Computed values

r2SCAN+rVV10 gives Bi8Se3 (R-3m) a formation energy of -0.19 eV/atom.
r²SCAN gives Bi2S6O21 (P-1) a formation energy of -1.36 eV/atom.
r2SCAN+rVV10 predicts that PbTi3O7 (P21/m) has a formation energy of -3.03 eV/atom.
r²SCAN predicts that Mn5Co6Ga (Cmmm) has a formation energy of -0.15 eV/atom.
r2SCAN+rVV10 predicts that ordered Ta0.25Nb0.75VO5 (Pm) has a formation energy of -2.75 eV/atom.
r2SCAN+rVV10 gives Sr8Bi5As (I-4) a formation energy of -1.13 eV/atom.
r2SCAN+rVV10 gives monoclinic GaAlO3 (C2/m) a formation energy of -2.75 eV/atom.
HSE06 gives RbLa2CuSe4 (Cmcm) a formation energy of -1.80 eV/atom.